First-principles data

AM05 run on GaInO₃ (space group P2/m) finished: calculated lowest direct band-gap energy E_dir = 0.606 eV [lab value: GaInO3 (β-Ga2O3 type, C2/m): band gap 3.3 eV (approximate)]
PBE0 run on ordered Ca₀.₅Sr₀.₅TiO₃ (space group P4/mmm) finished: calculated lowest direct band-gap energy E_dir = 4.312 eV
r2SCAN meta-GGA run on Hg₂ZnS₂Se (space group I4mm), in the Cd₂ZnS₂Se lattice finished: optical reflectivity at a wavelength of 589 nm = 31.12 %, refractive index n (λ = 589 nm) = 3.405, absorption index k at 589 nm = 0.608, refractive index n (λ = 193 nm) = 1.254, absorption index k at 193 nm = 1.736
DFT (PBEsol) run on SrPtGa (space group P213) finished: ΔHf = -0.79 eV per atom
MACE-MPA-0+D3(BJ) (machine-learned potential) run on La₃AsS₃ (space group P2₁/m), +1.6% axial strain in the [001] direction finished: elastic strain energy = 1.521 meV/atom, uniaxial stress (+ tensile, − compressive) = 1.092 GPa
DFT (PBEsol) run on Sc₂RuPd (space group Fm3̄m) finished: elastic stiffness c44 = 58.14 GPa, VRH Poisson's ratio = 0.328, aggregate compressional wave velocity VP = 5.413 km s⁻¹, isotropic aggregate VS = 2.737 km s⁻¹, Debye characteristic temperature from elastic data = 359.0 K
PBEsol+DMFT run on Fe₆NiPtN₂ (space group I4/mmm) finished: largest paramagnetic-state d-shell local moment at long times = 1.907 Bohr magnetons, largest instantaneous d-shell magnetic moment = 2.440 Bohr magnetons, QP mass enhancement = 4.295
DFT (PBEsol) run on NbAuGa (space group P6̄m2), in the ZrAuGa lattice finished: bulk modulus B0 = 108 GPa
r2SCAN meta-GGA run on NiPtAgCuAl₄ (space group Pmm2) finished: ΔHf = -0.36 eV per atom
SCAN+rVV10 run on RaMgSbH (space group P3m1), in the RaMgAsH lattice finished: average electron effective mass = 0.31 mₑ
rev-vdW-DF2 run on H₃Te₂ (space group P1) finished: calculated lowest direct band-gap energy E_dir = 1.831 eV
r2SCAN meta-GGA run on MgB2GeO6 (space group R-3), +1.5% shear strain between [1-100] and [0001] finished: average electron effective mass = 1.05 mₑ